DFT results

ZrSe2 (space group Pca21) by rev-vdW-DF2 -> effective mass of electrons 1.29 m_0
monoclinic Mo2Se3Te3W (space group Cm, #8), sheet, N = 2 layers by rev-vdW-DF2 (remark: doubtful) -> effective mass of electrons 0.66 m_0
InGa3Al2N6 (space group P31m) by DFT-LDA -> effective mass of electrons 0.21 m_0
Cs2PbCl6 (space group P-3m1) by r2SCAN meta-GGA -> effective mass of electrons 0.73 m_0
monoclinic Ag2In2SeTe3 (space group C2, #5) by r2SCAN meta-GGA -> effective mass of electrons 0.06 m_0
orthorhombic AlN2Y (space group Pna21, #33) by optB88-vdW -> effective mass of electrons 0.83 m_0
orthorhombic Ag2Sc2Se3Sr2Te3 (space group Amm2, #38) by r2SCAN meta-GGA -> effective mass of electrons 0.73 m_0
Ag2CdSiS4 (space group I-42m) by DFT (PBEsol) -> effective mass of electrons 0.17 m_0
monoclinic Sr2P2O7 (strontium pyrophosphate) (space group C2/m, #12) by HLE16 -> effective mass of electrons 0.68 m_0
3R-CCl2Lu2, sheet, 1-layer by PBEsol+D3(BJ) -> effective mass of electrons 0.28 m_0
monoclinic BeCs2O2 (space group C2/m, #12) by SG4 -> effective mass of electrons 0.40 m_0
tetragonal AgInMg2Se4 (space group I-42m, #121) by optB88-vdW -> effective mass of electrons 0.14 m_0
orthorhombic O4Sn3Zn (space group Amm2, #38), sheet, N = 3 layers by r2SCAN meta-GGA -> effective mass of electrons 0.50 m_0
tetragonal HgMg2S4Zn (space group I-42m, #121) by HISS+SOC -> effective mass of electrons 0.24 m_0
monoclinic AuCsSeTe2 (space group C2/c, #15) by r2SCAN meta-GGA -> effective mass of electrons 0.87 m_0
monoclinic BrHSTl2 (space group P21/m, #11) by N12 -> effective mass of electrons 0.33 m_0
monoclinic Al2O7V2 (space group C2/c, #15) by r2SCAN+D3(BJ)-ATM (remark: doubtful) -> effective mass of electrons 4.13 m_0
GeI2 (space group P63mc), sheet, 1 layer by DFT-LDA -> effective mass of electrons 0.20 m_0
orthorhombic AlNOZn (space group Pca21, #29) by DFT-LDA -> effective mass of electrons 0.29 m_0
chalcopyrite zinc germanium nitride by GLLB-SC -> effective mass of electrons 0.19 m_0
orthorhombic bismuth vanadate by DFT (PBEsol) -> effective mass of electrons 1.36 m_0
monoclinic AlGaMgS2Se2 (space group C2, #5) by DFT-LDA -> effective mass of electrons 0.24 m_0
BaSrZr2O6 (space group Imm2) by WC -> effective mass of electrons 0.64 m_0
CsNaTlSb (space group R3m) by r2SCAN meta-GGA (remark: doubtful) -> effective mass of electrons 0.35 m_0
rhombohedral Cd2STe4Zn3 (space group R3m, #160) by r2SCAN meta-GGA -> effective mass of electrons 0.13 m_0
monoclinic LaSbO4 (lanthanum orthoantimonate) (space group C2/c, #15) by optB88-vdW -> effective mass of electrons 0.43 m_0
Al3B5N5P3 (space group Cm) by HSE06+D3(BJ) -> effective mass of electrons 0.86 m_0
Sr6AsP3 (space group Cm) by DFT (PBEsol) -> effective mass of electrons 0.43 m_0
rhombohedral Ag3PS3 (space group R3c, #161) by r2SCAN meta-GGA -> effective mass of electrons 0.47 m_0
Mg2VBr6 (space group C2/m), sheet, 2 layers by rev-vdW-DF2 (remark: doubtful: differences from other cells or methods may come from unequal k-meshes, smearings or other settings) -> effective mass of electrons 1.83 m_0
BaMgAsH (space group P3m1) by GLLB-SC (remark: doubtful) -> effective mass of electrons 0.31 m_0
rhombohedral Br2CsF12Rb (space group R-3m, #166) by TM (remark: doubtful: the result may owe much to the strain of another method's geometry) -> effective mass of electrons 4.26 m_0